DFT results

- (101)-oriented tetragonal IrAuSn₄ surface (P4/mmm, tetragonal), 3.8 Å thin film: r²SCAN+SOC (remark: doubtful: it includes the strain energy of another functional's geometry) surface energy γ 0.6 J/m2
- (001)-oriented cubic HfGe surface (Fm3̄m, cubic), 10.7 Å thin film: r²SCAN surface energy γ 1.0 J/m2
- (100)-oriented tetragonal K₃OBr surface (P4/mbm, tetragonal), 10.9 Å thin film: HSE06 surface energy γ 0.3 J/m2
- (100)-oriented tetragonal LaIr₂GeSi surface (I4mm, tetragonal), 12.4 Å thin film: HSE06 (remark: doubtful: it includes the strain energy of another functional's geometry) surface energy γ 1.7 J/m2
- (112̄0)-oriented trigonal La₂Au₆Al surface (P3̄m1, trigonal), 12.5 Å thin film: HSE06 (remark: doubtful: it includes the strain energy of another functional's geometry) surface energy γ 0.9 J/m2
- (112̄0)-oriented trigonal Y₂Cu₆Al surface (P3̄m1, trigonal), 10.7 Å thin film: SOGGA (remark: doubtful: it includes the strain energy of another functional's geometry) surface energy γ 1.7 J/m2
- (101)-oriented tetragonal Mg₄HfAg₅ surface (P4/mmm, tetragonal), 6.3 Å thin film: PBEsol surface energy γ 1.3 J/m2
- (112̄0)-oriented rhombohedral MgScS₂ surface (R3̄m, rhombohedral), 9.0 Å thin film: mBEEF (remark: doubtful: it includes the strain energy of another functional's geometry) surface energy γ 0.9 J/m2
- (101)-oriented tetragonal Cu₂SiSe₄ surface (I4̄2m, tetragonal), 9.5 Å thin film: r²SCAN surface energy γ 0.3 J/m2
- (001)-oriented scheelite-type ScVO₄ surface (I4₁/a, tetragonal), 5.3 Å thin film: PBEsol surface energy γ 0.6 J/m2
- Rh5Pd (P4/mmm), (110) surface, 7.6 Å film: MACE-MPA-0 (machine-learned potential) surface energy γ 2.2 J/m2
- (100)-oriented orthorhombic CaAg₂Ga surface (Pnma, orthorhombic), 3.9 Å thin film: LDA (remark: doubtful: it includes the strain energy of another functional's geometry) surface energy γ 1.1 J/m2
- ZrIr (Cmcm), (001) surface, 6.5 Å film: PET-MAD-S 1.6 (machine-learned potential) surface energy γ 2.2 J/m2
- (112̄0)-oriented trigonal Sr₂Ag₂PBi surface (P3m1, trigonal), 6.9 Å thin film: r²SCAN (remark: doubtful: it includes the strain energy of another functional's geometry) surface energy γ 0.6 J/m2
- (101)-oriented tetragonal V₅MoMn₄ surface (P4/mmm, tetragonal), 5.6 Å thin film: HSE06 (remark: doubtful: it includes the strain energy of another functional's geometry) surface energy γ 3.7 J/m2
- (112̄0)-oriented hexagonal Ni₅Cu surface (P6̄m2, hexagonal), 6.1 Å thin film: EAM (force field) surface energy γ 3.2 J/m2
- (101̄0)-oriented trigonal Mg₂Ir₃Sb surface (P3̄m1, trigonal), 3.8 Å thin film: r²SCAN surface energy γ 1.8 J/m2
- (010)-oriented orthorhombic Bi₂S₂Se surface (Immm, orthorhombic), 5.5 Å thin film: LDA (remark: doubtful: it includes the strain energy of another functional's geometry) surface energy γ 0.2 J/m2
- (010)-oriented monoclinic K₂W₂O₇ surface (P2₁/c, monoclinic), 6.9 Å thin film: BEEF-vdW (remark: doubtful: it includes the strain energy of another functional's geometry) surface energy γ 0.3 J/m2
- (101̄0)-oriented hexagonal AgIn surface (P6/mmm, hexagonal), 13.1 Å thin film: HSE06 (remark: doubtful: it includes the strain energy of another functional's geometry) surface energy γ 0.5 J/m2
- (110)-oriented orthorhombic CsVSe₃ surface (C222₁, orthorhombic), 19.4 Å thin film: HSE06 (remark: doubtful: it includes the strain energy of another functional's geometry) surface energy γ 0.1 J/m2
- (110)-oriented tetragonal RbScO₂ surface (I4̄2d, tetragonal), 10.5 Å thin film: r²SCAN+D3(BJ) surface energy γ 1.2 J/m2
- (010)-oriented monoclinic Ti₄W surface (P2₁/m, monoclinic), 9.1 Å thin film: PBEsol surface energy γ 2.1 J/m2
- (010)-oriented monoclinic Ta₂VO₆ surface (C2/m, monoclinic), 7.4 Å thin film: r²SCAN+rVV10 surface energy γ 1.3 J/m2
- CaRuCuSi2 (I-4m2), (100) surface, 8.0 Å film: PET-MAD-S 1.6 (machine-learned potential) surface energy γ 1.5 J/m2
- (001)-oriented α-AgVO₃ surface (C2/c, monoclinic), 10.6 Å thin film: LDA+U (remark: doubtful: it includes the strain energy of another functional's geometry) surface energy γ 0.7 J/m2
- NaO (Cmce), (110) surface, 4.3 Å film: HSE06 surface energy γ 0.5 J/m2
- (100)-oriented tetragonal ScZrSi surface (P4/nmm, tetragonal), 16.0 Å thin film: HSE06 (remark: doubtful: it includes the strain energy of another functional's geometry) surface energy γ 1.7 J/m2
- (100)-oriented tetragonal BaMgAg surface (P4/nmm, tetragonal), 7.0 Å thin film: PBEsol surface energy γ 0.6 J/m2
- (001)-oriented monoclinic Cr₃Rh₄ surface (C2/m, monoclinic), 11.6 Å thin film: WC (remark: doubtful: it includes the strain energy of another functional's geometry) surface energy γ 2.7 J/m2
- (100)-oriented monoclinic Ir₃Zn₇ surface (C2/m, monoclinic), 20.0 Å thin film: LDA (remark: doubtful: it includes the strain energy of another functional's geometry) surface energy γ 2.7 J/m2
- (101̄0)-oriented trigonal In₂AlN₃ surface (P3̄m1, trigonal), 8.2 Å thin film: r²SCAN surface energy γ 2.2 J/m2